DFT results

Compound; Space group; Method; Debye temperature ΘD from the average sound velocity [K]
AlMo5; Cmmm; HSE; 464.0